Computed values

## GeSi<sub>3</sub>O<sub>8</sub> in P3<sub>2</sub>21, no. 154, Al replacing Si, site 6c at 0.23 0.5 0.68
r²SCAN with HSE06 band edges results
remark: further charges may be stable
number of singly occupied orbitals in the 0 charge state: 1
number of singly occupied orbitals in the -1 charge state: 0.00

## elpasolite ScNaCs<sub>2</sub>F<sub>6</sub> in Fm-3m, no. 225, O replacing F
r²SCAN with HSE06 band edges results
number of singly occupied orbitals in the +2 charge state: 1
number of singly occupied orbitals in the +1 charge state: 2
number of singly occupied orbitals in the 0 charge state: 1
number of singly occupied orbitals in the -1 charge state: 0.00